Compound & Method & Result \\
\hline
tetragonal Si3Ge(110) [diamond structure (100)] with an orthorhombic Bi2TeO6(010) overlayer, coincidence cell 2 & r²SCAN+rVV10 & shortest interfacial contact distance 1.63 Å; interfacial dipole shift 1.37 eV \\
cubic Si(100) with a tetragonal SnO(001) overlayer & r²SCAN+rVV10 & shortest interfacial contact distance 2.57 Å; interfacial dipole shift -0.866 eV \\
orthorhombic Ba2ZnSb2(011) with a L10 MnPt(110) overlayer & r²SCAN+rVV10 & shortest interfacial contact distance 2.55 Å; interfacial dipole shift 1.47 eV \\
orthorhombic antiperovskite Sr3SiO(010) with a cubic HfRu(100) overlayer & r²SCAN+rVV10 & shortest interfacial contact distance 2.05 Å; interfacial dipole shift 1.38 eV \\
Fm-3m Ca(100) on I-42d CaGeN2(001) & r²SCAN+rVV10 & shortest interfacial contact distance 2.23 Å; interfacial dipole shift -0.512 eV \\
cubic Ge(100) with a C49 ZrSi2(010) overlayer & r²SCAN+rVV10 & shortest interfacial contact distance 2.58 Å; interfacial dipole shift -1.09 eV \\
Pnnm NiSb2(010) on I4/mmm Rb2HgO2(110), fit 2 & r²SCAN+rVV10 & shortest interfacial contact distance 2.13 Å; interfacial dipole shift 2.50 eV \\
rhombohedral RbDyO2(10-11) with a fcc Pt(100) overlayer & r²SCAN+rVV10 & shortest interfacial contact distance 2.07 Å; interfacial dipole shift 4.53 eV \\
hexagonal ZnO(11-20) with a cubic Rb3AuO(100) overlayer & r²SCAN+rVV10 & shortest interfacial contact distance 1.84 Å \\
SiC(110) [F-43m] with a tetragonal CoSn2(101) overlayer & r²SCAN+rVV10 & shortest interfacial contact distance 1.99 Å; interfacial dipole shift -0.528 eV \\
tetragonal CdSnP2(110) with a fcc Cu(110) overlayer, coincidence cell 2 & r²SCAN+rVV10 & shortest interfacial contact distance 2.22 Å; interfacial dipole shift -0.229 eV \\
Pm-3m AuZn(110) on Fm-3m CaO(100) & r²SCAN+rVV10 & shortest interfacial contact distance 2.01 Å; interfacial dipole shift 2.23 eV \\
cubic CaSe(100) with a tetragonal CrO2(110) overlayer, coincidence cell 2 & r²SCAN+rVV10 & shortest interfacial contact distance 2.41 Å; interfacial dipole shift 1.31 eV \\
triclinic HfZrO4(101) [baddeleyite (-101)] with a CaCu5-type ThIr5(10-10) overlayer & r²SCAN+rVV10 & shortest interfacial contact distance 2.17 Å; interfacial dipole shift -0.159 eV \\
β-BeO2H2(001) with a hexagonal Ru7B3(11-20) overlayer & r²SCAN+rVV10 & shortest interfacial contact distance 2.15 Å; interfacial dipole shift 0.853 eV \\
cubic Cs2PbCl6(100) with a cubic VN(100) overlayer & r²SCAN+rVV10 & shortest interfacial contact distance 2.36 Å; interfacial dipole shift -1.13 eV \\
trigonal Te(10-10) with a cubic TiW(100) [bcc (100)] overlayer & r²SCAN+rVV10 & shortest interfacial contact distance 2.72 Å; interfacial dipole shift -0.689 eV \\
Pm-3m ScRh3(111) on I4122 CdAs2(100) & r²SCAN+rVV10 & shortest interfacial contact distance 2.35 Å; interfacial dipole shift 0.689 eV \\
perovskite LaLuO3(001) with a rock-salt PaN(110) overlayer & r²SCAN+rVV10 & shortest interfacial contact distance 2.15 Å; interfacial dipole shift 1.01 eV \\
trigonal BaSb2O6(11-20) with a cubic TiN(100) overlayer & r²SCAN+rVV10 & shortest interfacial contact distance 1.72 Å; interfacial dipole shift -2.10 eV \\
Fm-3m Ag(100) on P-3m1 Nd2O2Se(01-11), fit 2 & r²SCAN+rVV10 & shortest interfacial contact distance 2.42 Å; interfacial dipole shift 0.996 eV \\
Pnnm Zr2Se(010) on P-3m1 ZrSe2(0001) & r²SCAN+rVV10 & shortest interfacial contact distance 2.65 Å; interfacial dipole shift -1.60 eV \\
R32 Ni3S2(01-12) on Pnma ThS2(011), fit 2 & r²SCAN+rVV10 & shortest interfacial contact distance 2.15 Å \\
tetragonal ScVO4(101) with a fcc Cu(111) overlayer & r²SCAN+rVV10 & shortest interfacial contact distance 2.09 Å; interfacial dipole shift 1.11 eV \\